Crystal & Symmetry & Theory & Remark & Formation energy from the elements [eV/atom] \\
\hline
K$_{5}$AuPBi & P6$_{3}$mc & PBE & doubtful: it includes the strain energy of another functional's geometry & -0.43 \\
MoIr & P$\bar{6}$m2 & r2SCAN & - & -0.20 \\